[BLYP+U] Cs₂V₂Br₅Cl (Amm2) (remark: not the ground state): largest spin moment on one atom = 2.711 μB
[HSE06] intermetallic YAgZn₂ (Fm3̄m) (remark: doubtful: it includes the strain energy of another functional's geometry): energy of formation = -0.3 eV/atom
[HSE06+D3] Zr₃SeS₅ (R3), +0.5% biaxial strain parallel to (0001): computed smallest direct gap = 2.151 eV, energy relative to the unstrained cell = 0.489 meV/atom, mean in-plane stress, positive in tension = 0.758 GPa
[EAM (force field)] intermetallic MoPt₂Al (P4/mmm): shear modulus (Hill average) = 46.04 GPa, Young's modulus (Hill average) = 127.6 GPa, elastic constant C11 = 254.0 GPa, elastic constant C12 = 132.7 GPa, elastic constant C13 = 168.5 GPa, elastic constant C33 = 219.8 GPa
[r²SCAN+D3(BJ)] AuAlSe2 (P42/m) (remark: doubtful: it includes the strain energy of another functional's geometry): energy of formation = -0.6 eV/atom
[LDA] TiBiS₂ (titanium bismuth sulfide) (P6̄m2), lattice fixed to that of TiBiSe₂: lowest optical phonon at the zone centre (negative if imaginary) = 31.16 cm⁻¹
[r²SCAN+D3(BJ)-ATM] Ca2CdSO6 (R-3): computed band gap = 2.8 eV
[PBEsol] TiMoCN (P31m), on the lattice of HfMoCN: density of states within about 0.4 eV of the Fermi level = 0.486 states/eV per atom
[HSE06] RbMgSb (P4/nmm), at 1 GPa: computed band gap = 1.7 eV
[HISS+SOC] TiPTe (Immm), on the lattice of TiPSe: computed band gap = 0.0 eV
[PBEsol] Ag₂InBS₄ (I4̄), +2% biaxial strain parallel to (001): energy relative to the unstrained cell = 3.304 meV/atom, mean in-plane stress, positive in tension = 1.328 GPa
[vdW-DF-cx] ZnSiO3 (Amm2): mean electron mass = 0.39 m_e